{"compound": "Cd6PtAg", "space_group": "Amm2", "method": "DFT (LDA)", "theoretical electronic band gap [eV]": 0.00}